First-principles data

| compound | symmetry | system | theory | remark | result |
|---|---|---|---|---|---|
| SnCuO2 | - | Sb substituting for Cu in a sheet, 25% Sb | GGA-PBE | doubtful: the average over energy may be far from the value at the Fermi level itself, and can even change the other way | DOS within ~0.4 eV of EF 0.177 states/eV per atom |
| IrPtGeSi | Pmc21 | neutral Ir_Si, periodic cell with 32 atoms | GGA-PBE | - | DOS within ~0.4 eV of EF 0.364 states/eV per atom |
| dimagnesium plumbide | Fm-3m | In_Mg, 1-in-16 replacement | GGA-PBE | - | DOS within ~0.4 eV of EF 0.220 states/eV per atom |
| Ta5Nb2C7 | C2/m | - | GGA-PBEsol | - | DOS within ~0.4 eV of EF 0.329 states/eV per atom |
| zincblende gallium bismide | F-43m | S_Bi, 1-in-16 replacement | GGA-PBEsol | - | DOS within ~0.4 eV of EF 0.166 states/eV per atom |
| NbMoGe4 | Pmc21 | - | r²SCAN | - | DOS within ~0.4 eV of EF 0.354 states/eV per atom |
| IrPdSi2 | Pmn21 | - | GGA-PBE | - | DOS within ~0.4 eV of EF 0.192 states/eV per atom |
| BiTaNbGe2Sb | Imm2 | - | GGA-PBEsol | - | DOS within ~0.4 eV of EF 0.305 states/eV per atom; ΔH_mix relative to BiNb2Ge2Sb (P4mm) and BiTa2Ge2Sb (P4mm) -1.323 meV/atom |
| Hf3Co2Ge3 | Cmcm | - | r²SCAN | - | DOS within ~0.4 eV of EF 0.629 states/eV per atom |
| WAlBi | I4mm | neutral Bi_W, periodic cell with 27 atoms | GGA-PBE | - | DOS within ~0.4 eV of EF 0.384 states/eV per atom |
| TiTa3Nb2C3 | Cm | - | GGA-PBEsol | - | DOS within ~0.4 eV of EF 0.404 states/eV per atom |
| rhombohedral Bi | R-3m | Sn substituting for Bi, 3.12% Sn | GGA-PBE | doubtful | DOS within ~0.4 eV of EF 0.278 states/eV per atom |
| Ta5NbC6 | P2/m | Hf substituting for Ta (site 3 of 3), 1 in 10 | SCAN | - | DOS within ~0.4 eV of EF 0.294 states/eV per atom |
| TaSiC2 | P63mc | In_Si, 1-in-8 replacement | GGA-PBE | - | DOS within ~0.4 eV of EF 0.316 states/eV per atom |
| CaCuP | P63/mmc | - | RPBE | doubtful | DOS within ~0.4 eV of EF 0.127 states/eV per atom |
| MgPbCSe | R3m | - | GGA-PBEsol | - | DOS within ~0.4 eV of EF 0.320 states/eV per atom |
| Si2GeC | Pm | - | GGA-PBEsol | - | DOS within ~0.4 eV of EF 0.082 states/eV per atom |
| rock-salt LuS | Fm-3m | Y substituting for Lu, 1 in 16 | r²SCAN | - | DOS within ~0.4 eV of EF 0.390 states/eV per atom |
| CuGaAl4O8 | F-43m | neutral Li_i, periodic cell with 28 atoms | r²SCAN | - | DOS within ~0.4 eV of EF 0.068 states/eV per atom |
| δ-Al3Ni2 | P-3m1 | neutral V_Ni, periodic cell with 30 atoms | RPBE | - | DOS within ~0.4 eV of EF 0.321 states/eV per atom |
| ZrTa2C3 | P-3m1 | neutral V_Ta, periodic cell with 24 atoms | GGA-PBEsol | - | DOS within ~0.4 eV of EF 0.265 states/eV per atom |
| YFe2Si2 | I4/mmm | - | GGA-PBE | doubtful | DOS within ~0.4 eV of EF 0.832 states/eV per atom |
| TaNbW2S8 | - | Cl substituting for S (next to 1 Nb, 1 Ta and 1 W) in a sheet, 1 in 24 | GFN1-xTB (tight binding) | - | DOS within ~0.4 eV of EF 0.415 states/eV per atom |
| ZrNb2 | Fd-3m | Hf_Zr, dopant: Hf, 12.5% | GGA-PBEsol | - | DOS within ~0.4 eV of EF 1.557 states/eV per atom |
| LiIn2 | P-3m1 | - | rSCAN | - | DOS within ~0.4 eV of EF 0.320 states/eV per atom |
| BaCuGaP2 | I-4m2 | neutral Cu vacancy, 25-atom cell | GGA-PBE | doubtful | DOS within ~0.4 eV of EF 0.215 states/eV per atom |
| ZrSnSe3S | - | 2D slab | GGA-PBEsol | - | DOS within ~0.4 eV of EF 0.182 states/eV per atom |
| Si6C5Ge | Cm | Ga_Si (site 2 of 6), dopant: Ga, 16.7% | GFN1-xTB (tight binding) | - | DOS within ~0.4 eV of EF 0.073 states/eV per atom |
| CoNi3Si8 | Cmmm | - | GGA-PBEsol | - | DOS within ~0.4 eV of EF 0.203 states/eV per atom |
| 4H-Cu | P63/mmc | Zn substituting for Cu (site 1 of 2), 25% Zn | r2SCAN+D3(BJ) | - | DOS within ~0.4 eV of EF 0.262 states/eV per atom |
| Pt4Bi7Sb | R3 | neutral Sb-on-Pt antisite (next to 6 Bi), 24-atom cell | GGA-PBEsol | - | DOS within ~0.4 eV of EF 0.413 states/eV per atom |
| Si7C | P-43m | neutral Cu_i, periodic cell with 32 atoms | GFN1-xTB (tight binding) | - | DOS within ~0.4 eV of EF 0.226 states/eV per atom |